Compound	Theory	Remark	Computed optical gap E$_{opt}$ from Tauc extrapolation [eV]
amorphous Ge$_{16}$Sb$_{27}$Se$_{57}$	r2SCAN with HSE06's shift	a learned potential made the glass; this method failed a lab check: Tauc gap, between like materials	1.16